formula & space group & system & theory & remark & result \\
\hline
Nb (niobium metal) & Im-3m & B bound to a monovacancy, vacancies in equilibrium, under 1 bar each of B2H6 and H2, if no compound forms & PBEsol on rescaled r2SCAN geometries & not checked against measurements & base-10 logarithm of the solid solubility of boron at 100 °C in atoms per matrix atom -9.2 \\
α-cristobalite SiO2(101) surface with a single-silanol density of 4.9 nm⁻² & - & reaction O-SnMe(NMe2)2* + O3 → O-Sn(NMe2)2(OOOMe)* (oxidant's insertion; following O-H* + SnMe(NMe2)3 → O-SnMe(NMe2)2* + HNMe2; the grafted Sn is bonded to one O of the surface), 1.63 nm² cell & r2SCAN+rVV10 & a structure isn't fully relaxed; its electronic state is in doubt & zero-point vibrational contribution to the energy of the activated complex, relative to the separated reactants -0.01 eV \\
amorphous In-Ga-Zn oxide (In:Ga:Zn = 2:1:1) & - & Ga atom (bonded to 4 O; to 5 O without the defect; 2.95 Å from the defect) at an O vacancy holding one H (charge +1; as H on metal; the missing O was bonded to 1 In, 2 Ga and 1 Zn; nearest metals Ga at 1.8 Å, Zn at 1.8 Å, In at 2.2 Å, Ga at 2.9 Å and In at 3.7 Å) & DFT-r2SCAN & such values missed their lab check; a learned potential made the glass & C_Q(⁷¹Ga) 19.9 MHz; quadrupole asymmetry parameter η 0.53 \\
In-Ga-O in the amorphous phase (In:Ga at. ratio 1:1) & - & O atom (bonded to 2 In and 1 Ga at 1.80 to 2.18 Å), defect-free, quenched sample 6 & LAK on r2SCAN geometries & such values missed their lab check; a learned potential made the glass & C_Q(¹⁷O) 4.98 MHz \\
InGaZnO4 with an amorphous structure & - & O atom (bonded to 3 In and 1 Zn; 3.49 Å from the defect) at an O vacancy holding one H (charge -1; as H on metal; the missing O was bonded to 1 In and 2 Ga; nearest metals Ga at 1.7 Å, Ga at 1.8 Å, In at 2.4 Å, Zn at 2.8 Å and Zn at 3.2 Å) & DFT-r2SCAN & such values missed their lab check; a learned potential made the glass; metals trap two of the electrons, and in HSE06 such forms are almost never as stable as charge +1 & C_Q(¹⁷O) -2.24 MHz; quadrupole asymmetry parameter η 0.48 \\
CH3CH2I(ads) → C2H5(ads) + I(ads) on Rh(111) at a Cl precoverage of 6.0 nm⁻² & - & 1.01 nm² cell & optB88-vdW//rev-vdW-DF2 & the same calculation in rev-vdW-DF2 missed its lab check on clean surfaces' barriers; any barrier to entering the layer is left out & E_TS − E(gas-phase reactant) -0.23 eV \\
HfZrO4 (HZO) & Pc & complex of F at the O position and La at the Hf position (F_O–La_Hf), polar orthorhombic phase, Hf and Zr in alternate (001) planes, charge 0, on the O site with 2 Hf at 2.04 to 2.13 Å and 1 Zr at 2.17 Å & DFT-r2SCAN & such values missed their lab check & initial-state O 1s ΔBE referenced to the defect-free host (1 atom, distance to defect center 3.3 Å, algebraic minimum over 2 nonequivalent sites at that distance) -0.11 eV; oxygen 1s initial-state chemical shift in binding energy, referenced to the perfect lattice and averaged over the 2 atoms in the higher-valued of 2 distinct sets lying 3.3 Å from the centre of the defect 0.01 eV; defect-induced change in the 1s binding energy of one oxygen atom 3.4 Å from the center of the defect (initial-state model, relative to the perfect crystal) -0.16 eV; defect-induced change in the 1s binding energy of one oxygen atom 3.7 Å from the center of the defect (initial-state model, relative to the perfect crystal) 0.02 eV; defect-induced change in the 1s binding energy of one oxygen atom 3.9 Å from the center of the defect (initial-state model, relative to the perfect crystal) -0.04 eV; ΔE_B(O 1s) relative to the perfect crystal (initial state, mean of 2 atoms 4.9 Å from the defect centre) 0.23 eV \\
zinc blende silicon carbide & - & Li at the Si position (Li_Si), charge -1, 2 unpaired electrons, no free-carrier scattering, 1e20 defects/cm³ & r2SCAN + T-matrix and Boltzmann transport & this method missed its lab check on dopants that give free carriers; the defect's scattering is probably a little low; leaves out scattering by the defect's spin or reorientation; may not be converged in the phonon mesh; rough, as its electronic state depends on the k-points & κ_L reduction at room temperature 52 %; thermal resistivity increment ΔW (300 K) 2.1 m K/kW \\
freestanding (001)-oriented film of θ-phase Al2O3 (C2/m, 6 cation layers thick) & - & indexed on a 11.8 × 2.9 × 5.6 Å cell, in-plane lattice relaxed, with areas as cut, bare & one-shot HSE06 on r2SCAN+rVV10 orbitals and geometries & this method missed its lab check; the k-mesh can miss a band edge & ionisation energy I from bulk E_v (mean of top and bottom faces) 11.04 eV \\
pristine cobalt (0001) substrate & - & surface Co atom (bonded to 9 Co, and to Al and Cl of the adsorbate; 0.1 Å above the adsorbate-free surface's top heavy atom) beside the adsorbed product of the step AlCl3 → AlCl2* + Cl*, coverage 1.19 per nm² & r2SCAN+rVV10 & the product may have lower forms & shortest Co–Co bond length 2.41 angstrom; maximum Co–Co bond length 2.56 angstrom; d(Co–Al_ads) 2.53 angstrom; d(Co–Cl_ads) 2.60 angstrom \\
gaseous IrH(chd) & - & name: (1,3-cyclohexadiene)hydridoiridium & binary-encounter-Bethe (BEB) theory on G0W0 levels//ωB97X-D3(BJ) & not checked against measurements & total electron impact ionisation cross-section at 50 eV 23.3 Å²; total electron impact ionisation cross-section at 70 eV 24.1 Å²; total electron impact ionisation cross-section at 100 eV 23.2 Å²; total electron impact ionisation cross-section at 200 eV 18.2 Å²; total electron impact ionisation cross-section at 500 eV 10.6 Å²; total electron impact ionisation cross-section at 1000 eV 6.39 Å² \\
SiO2/GaN (polar faces) & - & Ga atom (bonded to 2 O at 1.78 to 2.04 Å and 2 N at 1.91 to 1.92 Å; 2.0 Å from the defect's centre; 0.7 Å into the GaN from the interface at the Ga face (0001) of GaN) at an N vacancy (charge 0; spin moment 1 μB; 1.3 Å into the GaN from the interface at the Ga face (0001) of GaN) in a stack & HSE06 ΔSCF & atoms' shifts narrowly missed their lab check; one small model of the interface; the mean of any spin-split line; atoms move off their sites & Ga 2p chemical shift relative to the same atom in the absence of the defect 0.37 eV \\
(0001) face of beta-Si3N4 carrying 6.0 NH2 sites and 6.0 NH sites per nm² & - & band of the bend of NH bonded to two Si (the lower in wavenumber of 2 such; 3 modes per cell) at the reacting site before the step N-H* + HfBr4 → N-HfBr3* + HBr, 1.5 nm² cell & DFT-PBEsol & such values missed their lab check in r2SCAN+rVV10 & intensity-weighted band centre (harmonic) 838 cm-1 \\
H interstitial in amorphous In-La-O (In:La = 5:1) & - & mean over sites & HSE06 + transition-state theory with r2SCAN prefactors & a learned potential made the glass; not checked against measurements; a larger cell would probably lower r2SCAN's barrier at some sites & log10 of the hop rate (s⁻¹) for the lowest-barrier jump of metal-bound H to form a hydroxyl, charge state -1, 100 °C -0.7; log10 of the hop rate (s⁻¹) for the lowest-barrier jump of metal-bound H to form a hydroxyl, charge state -1, 250 °C 3.2; log10 of the hop rate (s⁻¹) for the lowest-barrier jump of metal-bound H to form a hydroxyl, charge state -1, 400 °C 5.4 \\
amorphous In-Ga-Zn oxide (In:Ga:Zn = 5:1:3) & - & In atom (bonded to 6 O; 2.75 Å from the defect) at interstitial H (charge +1; as a hydroxyl; nearest metals In at 2.6 Å, In at 2.6 Å, In at 2.7 Å, In at 2.7 Å and In at 2.8 Å) & DFT-r2SCAN & such values missed their lab check, which had only other elements; a learned potential made the glass & ¹¹⁵In quadrupole coupling C_Q (eQV_zz/h) -118 MHz; quadrupole asymmetry parameter η 0.86 \\
amorphous InGaZnO_x (In/Ga/Zn molar ratio 1/2/1) & - & Ga atom (bonded to 4 O; 3.74 Å from the defect) at an O vacancy (charge +2; the missing O was bonded to 2 Ga and 1 Zn; nearest metals Ga at 2.5 Å, Zn at 2.7 Å, Ga at 2.7 Å, Ga at 2.9 Å and Ga at 3.1 Å) & LAK on r2SCAN geometries & such values missed their lab check; a learned potential made the glass & C_Q(⁷¹Ga) -22.8 MHz \\